Calculated properties

DFT-PBEsol gives a neutral Ti-on-Sn antisite in Ti2NbSn (Fm-3m) (32-atom cell) a density of states within about 0.4 eV of the Fermi level of 0.967 states/eV per atom.
TM predicts that WNbS3Se (Pm) (remark: doubtful: it includes the strain energy of another functional's geometry) has a formation energy of -1.0 eV/atom.
DFT (r2SCAN) predicts that Ga6V10C (P-31m) has a density of states within about 0.4 eV of the Fermi level of 0.676 states/eV per atom.
DFT (LDA) predicts that the (110) face of magnesium boron nitride (Mg3BN3) (P4/mmm) (4.4 Å thick layer) has an electron affinity of 3.5 eV.